gamma-indium monoselenide, +1.2% biaxial strain in the (10-10) plane by MACE-MPA-0+D3(BJ) (machine-learned potential) => total energy per atom referenced to zero strain 1.340 meV per atom, average in-plane stress (tensile positive) 0.578 GPa
orthorhombic CdPb4SeTe4 (Imm2, #44) by SG4 => E_form -0.4 eV per atom